Compound, System, Theory, Remark, Result
zinc blende silicon carbide, lanthanum substitutional on carbon (LaC), r²SCAN with HSE06 band edges, less sure for a partly filled d or f shell; an unsure finite-size correction; this method missed its lab check, transition level (4+/3+) above E_v 0.46 eV; transition level (4+/3+) below E_c 1.77 eV; triple donor level (3+/2+) above E_v 1.01 eV; triple donor level (3+/2+) below E_c 1.21 eV
gaseous SnH2Et2⁺, "doublet, cation of: diethyldihydridotin", ωB97X-D3(BJ), -, distance from the tin centre to a ligand hydrogen atom 1.692 Å; shortest Sn–C bond length (central atom to ligand) 2.112 Å; maximum centre-to-ligand Sn–C distance 2.456 Å; carbon–tin–carbon angle 98 deg; smallest carbon–tin–hydrogen angle 96 deg; ∠(C–Sn–H)_max 121 deg
Al(111)/wz-Al0.67Sc0.33N(0001)/Al(111) heterostructure under short-circuit conditions, "sharp-interface monodomain model, 10 cation planes, ordered supercell with zigzag minority-cation chains, Al (fcc, Fm-3m) strained to the film's in-plane cell", TASK on r²SCAN+rVV10 geometries, the same calculation in r2SCAN+rVV10 missed its lab check; an electrode reconstructed; includes any change in the interface's bonding, electron barrier change ΔΦ_n upon polarization switching (away from the electrode minus toward it) -0.21 eV
porous OSG (SiCOH) network of composition Si27C18O45H54 with three Si atoms for every two methyl groups, "reaction Si-CH3 + NH3 → Si-NH2 + CH4 of one molecule with one Si-CH3 bond, lowest located in a site search for this bond type", rev-vdW-DF2 on r²SCAN+rVV10 geometries, "barely checked against measurements; the glass is a bond-switching model; probably about 0.2 eV too low, to judge by coupled cluster on molecules", transition-state energy relative to the gas-phase molecule and pristine glass 1.89 eV
clean (111) facet of Cu, "reaction Mo(NMe2)4 → Mo(NMe2)3* + NMe2* (Mo(NMe2)4 = tetrakis(dimethylamido)molybdenum), A = 0.88 nm², P = 10 Pa", transition-state theory on rev-vdW-DF2//r²SCAN+rVV10, "this method missed its lab check on sticking probabilities; crowded by its periodic images; the product can fall back, so it assumes a further step that takes 1 s; the saddle may be that of another motion", "common logarithm of the net per-site reaction rate in s⁻¹ at 150 °C, competition from other reactions ignored -0.9; common logarithm of the net per-site reaction rate in s⁻¹ at 250 °C, competition from other reactions ignored -3.8; common logarithm of the net per-site reaction rate in s⁻¹ at 350 °C, competition from other reactions ignored -5.8; common logarithm of the net per-site reaction rate in s⁻¹ at 450 °C, competition from other reactions ignored -7.1"
"TiO2/SiO2 superlattice (rutile phase, (001) stacking)", "fully relaxed C2/m cell, repeat of 5 + 1 cation layers, referred to ideal rutile axes, a no longer than b", DFT (PBEsol), the same calculation in PBEsol on the r2SCAN+rVV10 structure missed its lab check, aa component of the electronic dielectric tensor 6.48; high-frequency relative permittivity ε_∞ in the b direction 6.48; electronic (ion-clamped) permittivity along c 7.80
silicon nitride wet-etch step in which two HF molecules cleave the Si-N bond of the model cluster Si(NH2)3-NHSiH3 in water, "extra explicit H2O: 3, etchant: 1 mol/L, preassociated, mechanism: associative", ωB97M-V/C-PCM//B3LYP-D4, "this method missed its lab check; probably overstates the barrier, as another protonated group would leave first; ωB97M-V's Si-N barriers are far below those from measured etch rates", "Gibbs free energy of activation ΔG‡ at 25 °C for the greatest climb from the reactants or any previously reached minimum 42.7 kJ/mol; log₁₀(k_TST/s⁻¹) per bond (25 °C, [preassociated etchant] = 1 M) 5.3"
"(010) surface of NiSi (indexed in Pnma with b as the shortest axis), initially clean, following adsorption of 7.1 fluorine atoms per nm²", "reaction F(g) → F(surface), surface area of 1.13 nm² per cell", rev-vdW-DF2//r²SCAN+rVV10, "not checked against measurements; a rebuilt layer, which a real surface needn't reach; the starting surface has a lower form", "coverage-averaged reaction energy, 0 → this coverage -5.35 eV"
Sn(NMe2)4 adsorbed on β-Si3N4(0001) with 6.0 F and 6.0 NH per nm², "molecular adsorbate, areal density 0.67 nm⁻²", r²SCAN+rVV10 in VASP, not checked against measurements, adsorption energy E_ads (negative = exothermic) -0.73 eV
the gas-phase abstraction Ru(C2H5)Cp(CO)2 + NH2 → Ru(C2H4)Cp(CO)2 + NH3, -, ωB97M-V//ωB97X-D3(BJ), -, "transmission coefficient κ (Eckart tunneling, highest TS, 100 °C) 5.4; transmission coefficient κ (Eckart tunneling, highest TS, 200 °C) 2.8; transmission coefficient κ (Eckart tunneling, highest TS, 300 °C) 2; transmission coefficient κ (Eckart tunneling, highest TS, 400 °C) 1.7"
amorphous InGaZnO4 (cooled at 3 K/ps), "Ga atom (bonded to 4 O; 3.47 Å from the defect) at interstitial H (charge -1; as H on metal; nearest metals Zn at 1.7 Å, Zn at 1.9 Å, In at 2.2 Å, Ga at 2.7 Å and Ga at 3.1 Å)", DFT (r2SCAN), "not checked against measurements; a learned potential made the glass; usually not the lowest form at this charge; includes a lasting rearrangement of the glass; without the cell's charged background, about 0.2 eV higher per unit of positive charge; with the core hole its sign may differ", "Ga 1s XPS binding energy shift (initial-state approximation) referenced to the mean of all Ga sites in the defect-free film -0.09 eV; initial-state contribution to the Ga 1s binding energy shift, referenced to the same atom with no defect present 0.16 eV"
hydrolytic cleavage of the aluminum–oxygen bond of the Al2O3 model compound AlF2(H2O)-OAl(OH)2(H2O) by H3O⁺ in aqueous acid, "microsolvated by 3 additional H2O, c(etchant) = 1 mol/L, bond hydrolysis", ωB97M-V/C-PCM//B3LYP-D4, "this method missed its lab check; the metal has fewer neighbors than in many solids, so may react far more easily than its film; the metal may hold too few waters; ωB97M-V's barriers on metals are below measured ones; forms with a further bridge, which can be much lower, were left out", Gibbs free energy of activation ΔG‡ at 25 °C for the greatest climb from the reactants or any previously reached minimum 60.8 kJ/mol; log10 of the per-bond transition state theory rate in s⁻¹ at 25 °C in 1 M etchant 2.1